Computed values

Q: What does r2SCAN give for a Zr₂Zn₃(110) slab (I4/mmm)?
A: The specific surface energy is 1.49 J m⁻².